Computed values

When the reaction O-H* + Hf(MeCp)2Me(OMe) → O-Hf(MeCp)2Me* + MeOH (Hf(MeCp)2Me(OMe) = methoxo(methyl)bis(methylcyclopentadienyl)hafnium) at a full inhibitor layer of acetic acid (bound by AcOH + OH* → C2H3O2* + H2O; 3.4 per nm²) on non-crystalline SiO₂ with 4.1 surface OH groups per square nanometer (in-plane cell area 1.45 nm²) is calculated with HSE06-D3(BJ)//r2SCAN+rVV10 (remark: not checked against measurements; a spectator ligand has slipped on or left its metal; from a constrained structure, not a true saddle; one patch of a glass that a learned potential made; the slab has a lower form), the transition-state level, with the zero of energy at the separated reactants is 1.22 eV, the energy barrier with respect to the adsorbed state is 2.14 eV and the shift of the transition-state energy by the inhibitor, inhibited less uninhibited surface, each at its best site is 2.17 eV.
We ran ωB97M-V//ωB97X-D3(BJ) on the gas-phase dissociative electron attachment e⁻ + SiH2FBr → SiH2F + Br⁻ (remark: not checked against measurements) and found that its Eth (thermochemical, 0 K) is 0.89 eV.
We ran LC-ωPBE-D3(BJ)/SMD//B3LYP-D4 on HF-assisted hydrolysis of the Si–F bond in Si(OSiH₃)(OH)₂–F (a cluster model of fluorinated SiO₂) in aqueous solution (with 3 extra explicit water molecules and 1 M etchant, via an associative route other than the lowest route identified) (remark: this method missed its lab check) and found that its activation free energy at 25 °C (largest rise from the reactants or any earlier minimum) is 78.9 kJ/mol.
When the Ru/o-Hf₀.₅Zr₀.₅O₂/Ru stack in short circuit ((111)-oriented Pca2_1 film, (0001)-oriented metal) (6 cation planes thick, ordered alloy, hcp Ru strained to fit the film, abrupt single-domain model, polarization counted from cubic fluorite, with Si in place of all the outermost cations at its top interface, polarized toward the top interface, at the interface that the polarization points away from) is calculated with r2SCAN+rVV10 (remark: not checked against measurements; the film became distorted at an interface), the areal number density of film Hf to electrode Ru contacts is 15.5 per nm², the length of the shortest contact between hafnium in the film and ruthenium in the electrode is 3.00 angstrom and the average Hf(film)–Ru(electrode) bond length is 3.43 angstrom.
We ran r2SCAN+rVV10 on a polar o-phase (Pca21) HfO₂ (110) film with 8 layers of metal ions and vacuum on both sides (polar axis along c, 3 H₂O adsorbed on each surface per 36 Å² cell) (remark: not checked against measurements) and found that its bulk-referenced out-of-plane strain between cation planes 1 and 2 (labeled from the surface, two-face average) is 2.3 %, its bulk-referenced out-of-plane strain between cation planes 2 and 3 (labeled from the surface, two-face average) is -1.4 %, its bulk-referenced out-of-plane strain between cation planes 3 and 4 (labeled from the surface, two-face average) is 1.6 % and its bulk-referenced out-of-plane strain between cation planes 4 and 5 (labeled from the surface, two-face average) is -0.8 %.
When an isolated Mg⁰–Pt⁰ atom pair (lowest-energy spin-unrestricted solution found) is calculated with scalar-relativistic r2SCAN, the ⟨S²⟩ at 2 Å is 0.00 and the ⟨S²⟩ at 2.2 Å is 0.30.
We ran DD-r2SCAN on the Si_N defect in β-silicon nitride (space group P6₃/m) (N site with 3 Si ligands, mean bond length 1.74 Å, net spin moment 1 μB when the charge is 0 and 0 μB when it is -1, metastable geometry at charge 0) (remark: one charge is never the lowest (negative U); such values missed their lab check) and found that its energy released on relaxing charge state 0 from the equilibrium geometry of charge state -1 to its own is 1.05 eV, its mean number of phonons emitted (Huang–Rhys factor) on relaxing in charge state 0 from the charge -1 geometry is 35, its effective phonon energy ħΩ in charge state 0, along the 0/-1 configuration coordinate is 25 meV, its energy released on relaxing charge state -1 from the equilibrium geometry of charge state 0 to its own is 1.16 eV, its mean number of phonons emitted (Huang–Rhys factor) on relaxing in charge state -1 from the charge 0 geometry is 35 and its effective phonon energy ħΩ in charge state -1, along the 0/-1 configuration coordinate is 28 meV.
When the reaction Ge-H* + HfCl4 → Ge-Cl* + HfHCl3 (ligand's swap with surface hydrogen) on Ge(100) (2×1) surface with two H per dimer, one on each dimer atom (in-plane supercell area 1.28 nm²) is calculated with r2SCAN+rVV10 (remark: not checked against measurements), the adsorption energy of the reactant before it reacts (negative values mean binding) is -0.56 eV, the E(separated products) − E(separated reactants) is 1.34 eV, the E_rxn with the gaseous product still adsorbed, relative to the separated reactants is 0.54 eV and the product desorption energy is 0.80 eV.